Simulation summary

Compound; Case; Theory; Remark; Interfacial separation (outermost film cations to first electrode plane) [Å]; Electrode rumpling (first atomic layer) [Å]; Bader charge per unit area of the electrode half nearer the interface [e/nm²]; avg. Bader charge, outermost film O [e]; Largest outward offset of the film's O from its terminal cation layer [Å]
short-circuited capacitor of tetragonal P42/nmc ZrO2(100) with N-terminated TiN(111) electrodes; 8 cation planes thick, clamped to the polar phase's lattice, pseudocubic indices, fourfold axis in the plane along the polar phase's long axis, rock-salt TiN strained to fit the film, abrupt single-domain model, at the wider of its two interfaces; r2SCAN+rVV10; "not checked against measurements; an electrode reconstructed; the film reconstructed here"; 3.20; 0.27; 0.12; -1.28; 0.77